{"compound": "hexagonal close-packed Al", "system": "applied [0001]–[11-20] shear of +5.4%", "experimental value": "unstrained Al (phase not stated): band gap 0 eV (a metal, no gap)", "method": "HSEsol", "theoretical band gap [eV]": 0.00}